Task: estimate the r²SCAN result for Ge3 O8 Zn2 (P4_332).
Answer: constant-volume specific heat capacity at 298 K 0.487 J/g·K

Q: What does r²SCAN give for F6 Ru1 Sr1 (C2)?
A: The constant-volume specific heat capacity at 298 K is 0.554 J/g·K.

Q: What does r²SCAN give for Al1 Cu2 In1 S2 Se2 (P1)?
A: The constant-volume specific heat capacity at 298 K is 0.372 J/g·K.

Task: estimate the r2SCAN+rVV10 result for Se4 Sn2 Zr1 (Pbam).
Answer: constant-volume specific heat capacity at 298 K 0.261 J/g·K

Task: estimate the r²SCAN result for Cl1 F3 Sn2 (P2_13).
Answer: constant-volume specific heat capacity at 298 K 0.416 J/g·K

Task: estimate the r²SCAN result for B6 Ba7 O18 Pd1 (R-3).
Answer: constant-volume specific heat capacity at 298 K 0.390 J/g·K

Task: estimate the r2SCAN+rVV10 result for strontium hydride iodide (P4/nmm).
Answer: constant-volume specific heat capacity at 298 K 0.262 J/g·K

Q: What does r²SCAN give for Cu2 Li1 S4 Sb1 (I-42m)?
A: The constant-volume specific heat capacity at 298 K is 0.469 J/g·K.

Q: What does r²SCAN give for Cu2ZnSiTe2Se2 (C2)?
A: The constant-volume specific heat capacity at 298 K is 0.296 J/g·K.

Q: What does r²SCAN give for barium hexafluoroiridate(IV) (R-3)?
A: The constant-volume specific heat capacity at 298 K is 0.379 J/g·K.

Q: What does r2SCAN+rVV10 give for Ba5Sb3F (I4/mcm)?
A: The constant-volume specific heat capacity at 298 K is 0.205 J/g·K.

Q: What does r²SCAN give for Cu3POSe3 (Cm)?
A: The constant-volume specific heat capacity at 298 K is 0.378 J/g·K.

Task: estimate the r2SCAN+rVV10 result for Bi1 Ca4 O1 Sb1 (I4mm).
Answer: constant-volume specific heat capacity at 298 K 0.322 J/g·K

Task: estimate the r²SCAN result for Al1 Ga3 O6 (R-3).
Answer: constant-volume specific heat capacity at 298 K 0.535 J/g·K

Task: estimate the r²SCAN result for KCO2N3 (P21/c).
Answer: constant-volume specific heat capacity at 298 K 0.889 J/g·K

Task: estimate the r2SCAN+rVV10 result for Nb3ICl7 (P3m1).
Answer: constant-volume specific heat capacity at 298 K 0.384 J/g·K

Task: estimate the r²SCAN result for beta-NaFeO2-type cadmium germanium nitride.
Answer: constant-volume specific heat capacity at 298 K 0.345 J/g·K

Q: What does r2SCAN+U+rVV10 give for alpha-VTeO4 (P2_1/c)?
A: The constant-volume specific heat capacity at 298 K is 0.454 J/g·K.

Task: estimate the r²SCAN result for SrBiO2F (P21/m).
Answer: constant-volume specific heat capacity at 298 K 0.311 J/g·K

Q: What does r²SCAN give for Cu1 Li3 O3 (P4_2/mnm)?
A: The constant-volume specific heat capacity at 298 K is 0.939 J/g·K.

Q: What does r²SCAN give for Ca8 Cl1 P5 (I-4)?
A: The constant-volume specific heat capacity at 298 K is 0.635 J/g·K.

Task: estimate the r²SCAN result for Ag1 Cu1 F6 Ga1 (C2/c).
Answer: constant-volume specific heat capacity at 298 K 0.541 J/g·K

Q: What does r2SCAN+rVV10 give for Au1 Ga1 Se2 (Cc)?
A: The constant-volume specific heat capacity at 298 K is 0.223 J/g·K.

Q: What does r²SCAN give for copper(I) sulfate (C2/c)?
A: The constant-volume specific heat capacity at 298 K is 0.549 J/g·K.